Calculated properties

Q: What does vdW-DF3-opt2 give for C₆F₈O₄ (P-1, #2)?
A: The calculated band gap is 2.96 eV.